r2SCAN with hybrid band edges run on a-Ti0.8Nb0.2O2.1 deposited on GaN (remark: a learned potential made the glass; this method failed a lab check: barrier for electrons) finished: conduction band offset (Ti0.8Nb0.2O2.1 relative to GaN) = 0.697 eV